First-principles data

With RPBE ΔSCF on r²SCAN+rVV10 geometries, we obtain for an O atom (bonded to C, and to Ru of the surface; one of 4 alike) of intact adsorbed Cr(CO)6 on bare (110) face of RuAl (at a coverage of 1.00/nm²) (remark: not checked against measurements; at best metastable, as a reacted form is lower) a BE(O 1s) + Φ(adsorbate-free surface) − BE(O 1s, O bonded to C in Cr(CO)₆ gas) of -4.21 eV. Calculations on a Zn atom (bonded to 4 O; 3.43 Å from the defect) at an O vacancy (charge +2; the missing O was bonded to 1 In and 3 Zn; nearest metals Zn at 2.2 Å, In at 2.3 Å, Zn at 2.5 Å, Zn at 2.5 Å and Zn at 3.4 Å) in non-crystalline In–Ga–Zn oxide with [In]:[Ga]:[Zn] = 3:1:2 with r2SCAN meta-GGA (remark: not checked against measurements; a learned potential made the glass; without the cell's charged background, about 0.2 eV higher per unit of positive charge; with the core hole its sign may differ) yield a ΔEB(Zn 1s, initial state) with respect to the pristine-film Zn average of 0.07 eV and an initial-state Zn 1s core-level binding energy shift relative to the same atom in the defect-free structure of -0.03 eV.